According to DFT (r2SCAN), the (101) surface plane of alpha-Nb2C (space group Pnma, #62) has a vacuum work function of 3.63 eV.